Simulation summary

crystal  case  functional  shortest bond length from Ti to hydroxide [Å]  longest bond length from Ti to hydroxide [Å]  shortest bond length from Ti to water [Å]  longest bond length from Ti to water [Å]
[Ti(OH)3(H2O)3]⁺ in aqueous solution  singlet with a distorted octahedral ligand arrangement  B3LYP-D4/C-PCM with no outer waters  1.815  1.823  2.198  2.219